* the reaction Ru(CH3NC(CH3)NCH2)* → Ru* + CH3NC(CH3)NCH2* on Al/Ru-terminated RuAl(110): harmonic transition-state theory on optB88-vdW//rev-vdW-DF2 (remark: the same calculation in rev-vdW-DF2 missed its lab check on barriers; the saddle has no imaginary mode on a rigid slab) log10 of the forward rate constant in s⁻¹ (200 °C) 3.5, log10 of the forward rate constant in s⁻¹ (300 °C) 5.0, log10 of the forward rate constant in s⁻¹ (400 °C) 6.0, log10 of the backward rate constant in s⁻¹ (300 °C, per site at unit coverages) 5.5
* the reaction MoH2Cp2* → MoH2(cyclo[CCHCHCHCH])(Cp)* + H* on Mo/N-terminated β-Mo2N(001): harmonic transition-state theory on rev-vdW-DF2 (remark: this method missed its lab check on barriers; an adsorbate's ring lies on the surface, and has nearly left its metal; it probably has a faster way to split) log10 of the forward rate constant in s⁻¹ (200 °C) 8.7, log10 of the forward rate constant in s⁻¹ (300 °C) 9.4, log10 of the forward rate constant in s⁻¹ (400 °C) 9.9, log10 of the backward rate constant in s⁻¹ (300 °C, per site at unit coverages) 5.6
* Nb in place of one Cu atom 2.5 Å below the Cu(110) surface: rev-vdW-DF2 (remark: this method missed its lab check on pure metals) substitution energy (Nb taken from solid Nb, Cu returned to solid Cu) 1.02 eV, segregation energy (from the like site 3.7 Å deep, negative if this site is favored) -0.16 eV
* O vacancy with added H near the amorphous HfO₂/amorphous In₃GaZn₂O₈ interface, 0.1 Å into the amorphous HfO2 from interface 1: r²SCAN (remark: one site in one model; the defect moves or rebonds away from this site; a lower structure may be missing; the passivant doesn't stay bonded at the defect; includes a wider rearrangement of the stack; not checked against measurements) passivation reaction energy (negative if exothermic) exchanging atoms with H2 molecules (Fermi level at mid-gap of amorphous In3GaZn2O8) -1.45 eV